When the N–C complex ($\mathrm{N_{C}}$–$\mathrm{C_{Si}}$) in 4H-SiC (4H polytype, charge 0, spin 1/2, on the hexagonal site of C and the quasi-cubic site of Si, about Cs symmetry, nucleus: Si with 4 C at 1.88 to 1.91 Å, 2.66 Å from the atom with the most spin) is calculated with r²SCAN on HSE06 geometries (remark: the isotropic part lacks core polarization), the ²⁹Si isotropic hyperfine coupling constant is -61.2 MHz and the ²⁹Si dipolar hyperfine coupling T (A∥ = a$_{iso}$ + 2T) is -4.04 MHz.
We ran PBEsol on HSE06 geometries on the Li–Pt complex ($\mathrm{Li_{i}}$–$\mathrm{Pt_{Si}}$) in Si (charge -1, spin 1, about Cs symmetry, nucleus: Si with 4 Si at 2.36 Å, 5.96 Å from the atom with the most spin, mean of 4 alike) (remark: the ground state is unsure; sensitive to the k-mesh; the isotropic part lacks core polarization) and found that its ²⁹Si isotropic hyperfine coupling constant is -22.5 MHz and its ²⁹Si dipolar hyperfine coupling T (A∥ = a$_{iso}$ + 2T) is -1.35 MHz.